Computed values

We ran DD-PBE0 on HSE06 geometries on a nearest-neighbor N_O–Al_La pair in hexagonal La2O3 (P-3m1, No. 164) (charge +2, spin 1/2, on the O site with 4 La at a mean 2.39 Å, about C1 symmetry, nucleus: La with 7 O at 2.39 to 2.75 Å, 5.42 Å from the atom with the most spin) and found that its net spin within the atom's Voronoi cell is 0.001 electrons.
We ran DD-r2SCAN on a F_O center in alpha-Al2O3 (R-3c, No. 167) (M_tot = 1 μ_B at q = 0, M_tot = 0 μ_B at q = -1) (remark: one charge is never the lowest (negative U); it has rearranged away from the named sites; one vibration describes it poorly; such barriers missed their lab check, and real ones can be far lower) and found that its classical electron-capture energy barrier from the crossing of the configuration-coordinate curves, initial charge 0 is 0.02 eV and its Marcus barrier height for electron trapping at the defect with charge 0 is 0.04 eV.
When an O atom (of a hydroxyl; neighbours Zn at 1.96 Å (which has 5 O), Zn at 2.03 Å (4 O), In at 2.56 Å (4 O); H at 0.974 Å; 0.97 Å from the defect) at interstitial H (charge -1; as a hydroxyl; nearest metals Zn at 2.4 Å, Zn at 2.4 Å, Zn at 2.4 Å, Ga at 2.6 Å and In at 2.7 Å) in In-Ga-Zn oxide (amorphous, 1:3:2 metal atomic ratio) is calculated with HSE06 ΔSCF on r2SCAN geometries (remark: a learned potential made the glass; metals trap two of the electrons, and in HSE06 such forms are almost never as stable as charge +1; includes a lasting rearrangement of the glass; without the cell's charged background, about 0.2 eV higher per unit of positive charge), the core-electron binding energy shift ΔCEBE of O 1s from the O mean in the defect-free film is 0.39 eV.
When the reaction 1/2 H2(g) → H(surface) on clean GaN(10-10) surface after uptake of 4.1 H atoms/nm² (lateral cell area of 0.99 nm²) is calculated with HSE06//r2SCAN+rVV10 (remark: not checked against measurements), the mean reaction energy between zero coverage and this coverage is -1.01 eV and the ΔEr averaged over the coverage interval starting at 2.0 nm⁻² and ending at this coverage is -1.07 eV.
When an Al atom (bonded to 4 O at 1.77 to 1.88 Å; 2.6 Å from the defect's centre; 2.5 Å into the amorphous Al2O3 from the electrode's outer plane) at H on O's site (1.0 Å outside the electrode's outer plane) in a stack of amorphous Al2O3 between Mo(110) electrodes with 6.2 more O per nm² is calculated with r2SCAN ΔSCF (remark: atoms' shifts narrowly missed their lab check; one small model of the interface; the stack has a lower, rebuilt form; the shift's zero is unsure by a few tenths of an eV; the frozen core made Al's shifts 12% off in test molecules), the Al 2p XPS peak shift toward higher binding energy relative to the mean line of defect-free a-Al2O3 at 3–5.5 Å from the metal is -0.98 eV.
When the V_O+H complex in a-InSnO with In:Sn = 9:1 (averaged over sites) is calculated with DFT-r2SCAN (remark: a learned potential made the glass; not checked against measurements), the vacancy-filling energy per H relative to H2 gas, with charge 0 empty and +1 filled and the Fermi energy at the conduction-band minimum (negative if favorable) is -0.91 eV and the vacancy-filling energy per H relative to H2 gas, with charge +2 empty and +1 filled and the Fermi energy at the conduction-band minimum (negative if favorable) is 0.33 eV.
When a C atom (in C2F3O2; bonded to 2 O and C) of reacted CF3COOH (split into C2F3O2 (on Cu) and H (on O)) on pristine Cu2O (111) facet (adsorption density 0.81 nm⁻²) is calculated with r2SCAN ΔSCF on r2SCAN+rVV10 geometries (remark: its lab check passed, but had no case like this; another termination may be more stable; the surface is metastable, as it has a lower form; includes a rearrangement of the slab; other products may be lower; less sure, as electrons probably drifted into a level that the hole pulls down), the C 1s binding energy (referenced to the vacuum level of the adsorbate-free surface, calibrated to one measured line) is 293.03 eV.
When a metal with a share of the trapped electrons at interstitial H (charge -1; with two electrons trapped on metals) in In-Ga-Zn oxide (amorphous, 2:1:3 metal atomic ratio) is calculated with LAK on r2SCAN geometries (remark: such values missed their lab check; a learned potential made the glass; some sites may ionize in a larger cell; most sites include a lasting rearrangement of the glass; most sites are probably less stable than at charge +1), the gallium-71 quadrupolar coupling magnitude C_Q averaged across 5 sites where the atom is gallium is 24.2 MHz, the min abs(C_Q) of ⁷¹Ga for 5 sites with Ga as that atom is 16.1 MHz, the highest gallium-71 quadrupolar coupling magnitude C_Q across 5 sites where the atom is gallium is 34.0 MHz and the std. dev. (1σ) of abs(C_Q) for ⁷¹Ga over 5 sites where the atom is Ga is 7.8 MHz.